DFT results

CsRbK2Pt2Te4 (C2) / r2SCAN meta-GGA (remark: doubtful) / electron band mass: 0.47 m_0
InGaSeTe (P3m1) / rVV10 (remark: doubtful: it relaxed to a cell whose proportions differ from the given one's by over 8%) / electron band mass: 0.22 m_0
Ag₂CdP₂S₆ (C2/c, #15), freestanding sheet, 2 layers thick / HSE06+D3 / electron band mass: 0.21 m_0
LiSr₄Ta₃O₁₂ (Im3̄m, #229) / GGA-PBEsol / electron band mass: 0.67 m_0